Crystal & Case & Functional & Remark & Energy cost of straining the stress-free cell [meV per formula unit] & Average in-plane stress (tensile positive) [GPa] \\
\hline
rutile polymorph of TiO$_2$ & (111) film at +1% biaxial strain, space group C2 & PBEsol & not checked against measurements & 6.8 & 3.4 \\